Task: estimate the LDA result for the Ru_Ta defect in trirutile-type MgO6Ta2 (1 of 8 replaced).
Answer: total magnetization of the cell 3 μ_B and max. atomic spin moment ms 1.793 μ_B